formula, space group, system, functional, remark, result
Ni₃Te₂(010) surface, P2₁/m, d_slab = 3.7 Å, PBE, -, work function 4.46 eV
ordered W₀.₅Mo₀.₅N, Imm2, -, PBEsol, -, energy of formation -0.42 eV/atom
MoC, P63/mmc, "(10-10) surface, 7.5 Å film", PBE, doubtful: it includes the strain energy of another functional's geometry, surface energy 2.17 J/m2
SnGeSSe₃, P3m1, "P incorporated on the Se sublattice (site 3 of 3), substituted fraction x = 1/12", PBE+D3, doubtful: it relaxed to a cell whose proportions differ from the given one's by over 8%, substitution energy 1.34 eV
HfTiCSi, Pmn2₁, -, PBEsol, -, energy of formation -0.56 eV/atom
In₃GaAl₂P₂As₄, Pm, -, PET-MAD-S 1.6 (machine-learned potential), -, energy of formation -0.46 eV/atom
TiMo3CN3, P3m1, "neutral N vacancy (site 2 of 3), 32-atom cell, from the pure elements", PBEsol, -, defect formation energy 3.23 eV
RuCuAl₄(100) surface, I422, d_slab = 12.0 Å, PBEsol, -, work function 4.20 eV
Si₄GeC₃, P-43m, "N incorporated on the C sublattice, doped with 8.33% nitrogen", WC, -, density of states within about 0.4 eV of the Fermi level 0.061 states/eV per atom
MgAg(10-10) surface, R-3m, d_slab = 3.5 Å, PBE, doubtful, density of states within about 0.2 eV of the Fermi level 0.340 states/eV per atom
TiRuO₄, -, "(010) thin film, approximately 13 Å in thickness, {110}-oriented with respect to the parent tetragonal axes", PBEsol, -, work function 5.61 eV
NbWSe₂Te₂, P3m1, "neutral Se antisite on the Te site (next to 3 W), simulation box of 24 atoms", rev-vdW-DF2, -, density of states within about 0.4 eV of the Fermi level 0.458 states/eV per atom
Hf₂GeSiO₈, Imm2, -, HSE06, -, computed band gap 4.21 eV
Hf₄N₃, R3m, "B incorporated on the N sublattice (site 1 of 3), doped with 16.7% boron", PBEsol, -, lattice constant a 3.204 Å; lattice constant c 31.54 Å; mean distance from the doped site to its 6 nearest neighbours 2.299 Å; change in volume per atom 2.880 %
B2 MgAu, Pm-3m, -, PBEsol, -, computed band gap 0.00 eV
InAl₅N₆, Cm, "neutral Al monovacancy (site 4 of 5), relative to the pure elements, supercell of 36 atoms", PET-OMat-S+D3(BJ) (machine-learned potential), -, defect formation energy 9.48 eV
TaPtAl₂(010) surface, Pmc2₁, d_slab = 5.7 Å, PET-OMat-S (machine-learned potential), -, surface energy 2.06 J/m2
L10 NiZn(110) surface, P4/mmm, d_slab = 5.8 Å, PET-OMat-S (machine-learned potential), -, surface energy 1.59 J/m2
Si₂GeN₄(010) surface, P2₁/m, d_slab = 4.5 Å, PBE, -, ionization energy 5.92 eV
tetragonal HfO₂(100) surface, -, d_slab = 8.9 Å, SevenNet-l3i5+D3(BJ) (machine-learned potential), -, surface energy 1.80 J/m2
LiMgOs₂O₆, R32, -, PBE, -, transverse speed of sound in a polycrystal 2.995 km/s; elastic Debye temperature 457.0 K
WSi₂, -, "(001) thin film, ca. 12 Å thick, outermost silicon exchanged for germanium", RPBE, -, density of states within about 0.2 eV of the Fermi level 0.604 states/eV per atom
ordered Cd₀.₅Zn₀.₅Br₂, C2/m, -, PET-OMAD-S+D3(BJ) (machine-learned potential), -, bulk modulus 27 GPa
ordered InBr₀.₅Cl₀.₅, Pm, -, r²SCAN, -, volume 31.1 Å³/atom